DFT results

When W5N6 [P63/mcm] is calculated with DFT-r2SCAN, the net moment is 0.00 μB/atom.